Computed values

r²SCAN+rVV10 run on clean (110) facet of W, MoCl5 adsorbed on a full inhibitor layer of aniline (bound by aniline → C6H6N* + ½ H2; 2.7 per nm²), in-plane cell area 1.48 nm² (remark: the inhibitors move aside, over an unknown barrier) finished: nearest-neighbour distance from the molecule's Cl to surface W = 2.46 Å, nearest-neighbour distance from the molecule's Mo to surface W = 2.69 Å, elevation of the precursor's Mo above the highest non-hydrogen atom of the undisturbed layer = -2.6 Å, Q_Bader(adsorbate) = -2.01 e